Task: estimate the WC result for Cu₂HgTiS₄ (copper mercury titanium sulfide) [I-42m] (+2.25% uniaxial strain along [100], other dimensions held) (remark: doubtful).
Answer: hole eff. mass (directional harmonic avg.) 0.643 m_e

Q: What does r²SCAN+D3(BJ) give for MgGeO₃ [P4mm] (remark: doubtful)?
A: The hole eff. mass (directional harmonic avg.) is 1.148 m_e.

Q: What does rVV10 give for CBrN [Imm2]?
A: The hole eff. mass (directional harmonic avg.) is 1.352 m_e.

Task: estimate the r2SCAN meta-GGA result for ordered In₀.₇₅Ga₀.₂₅P [Amm2] (+1.5% biaxial strain in the (001) plane).
Answer: hole eff. mass (directional harmonic avg.) 0.190 m_e, E_strain 3.380 meV per atom and ⟨σ∥⟩ (tension positive) 1.492 GPa

Task: estimate the LDA+U result for NaNCO [Cm] (on the lattice of AgNCO) (remark: doubtful).
Answer: hole eff. mass (directional harmonic avg.) 3.711 m_e

Q: What does HSE06+D3(BJ) give for C₃H₁₂AlN [R3m] (remark: doubtful)?
A: The hole eff. mass (directional harmonic avg.) is 3.507 m_e.

Task: estimate the r2SCAN meta-GGA result for chalcopyrite MgGeAs₂ (at 1 GPa).
Answer: hole eff. mass (directional harmonic avg.) 0.202 m_e

Q: What does HSE06+D3 give for Sr₂SOCl₂ [C2] (remark: doubtful)?
A: The hole eff. mass (directional harmonic avg.) is 2.062 m_e.

Task: estimate the DFT (PBEsol) result for Y₃ScBi₄O₁₂ (yttrium scandium bismuth oxide) [Pm].
Answer: hole eff. mass (directional harmonic avg.) 2.405 m_e

Q: What does DFT-LDA give for Mg3Cd2HgSe6 [P3m1]?
A: The hole eff. mass (directional harmonic avg.) is 0.305 m_e.

Q: What does PBEsol+D3 give for SrAg₂GeS₃Se [P2]?
A: The hole eff. mass (directional harmonic avg.) is 0.447 m_e.

Task: estimate the DFT-LDA result for SrAl2TiO6 [R32] (on the lattice of SrAl2ZrO6).
Answer: hole eff. mass (directional harmonic avg.) 1.072 m_e